Compound & Symmetry & Method & Shear modulus (Hill average) [GPa] & Young's modulus (Hill average) [GPa] & Elastic constant C11 [GPa] & Elastic constant C12 [GPa] & Elastic constant C44 [GPa] \\
\hline
strontium iodide & Fm-3m & PBEsol & 8.08 & 21.87 & 52.92 & 10.79 & 3.70 \\